Computed values

With r2SCAN, we obtain for Al,Ta-codoped polar orthorhombic Hf0.5Zr0.5O2 (Pca2₁) with 6.25% Al and 6.25% Ta on the cation sites ((001) thin film, in-plane biaxial strain 0%, one Hf14Zr14Al2Ta2O64 quasirandom supercell, homogeneous ferroelectric switching along the polar/spacer layer-exchange path) (remark: the same calculation in r2SCAN+rVV10 missed its lab check; real films switch at far lower fields) an intrinsic coercive field from the maximum slope of the switching path, forward of 19.8 MV/cm and an ideal coercive field from the steepest point of the switching energy profile, backward of 14.7 MV/cm.
With PBEsol, we obtain for polar Pca2₁ orthorhombic ZrO2 (biaxial strain +2% in the (011) film plane, domain-wall-free polarization switching through the t-phase) (remark: the same calculation in r2SCAN+rVV10 missed its lab check; real films switch at far lower fields) an intrinsic coercive field from the maximum slope of the switching path, forward of 10.4 MV/cm and an ideal coercive field from the steepest point of the switching energy profile, backward of 10.4 MV/cm.